Calculated properties

Calculations on tetragonal Sr2BiH [P4/nmm] with DFT-r2SCAN yield a net moment of 0.0 μB per atom.

With DFT-r2SCAN, we obtain for monoclinic Ca4BiO(BO3)3 [Cm] a net moment of 0.0 μB per atom.